Simulation summary

crystal; symmetry; theory; calculated Kane parameter Ep for the transition across the lowest direct bandgap [eV]
BaUO2F4; I-4; r²SCAN; 0.00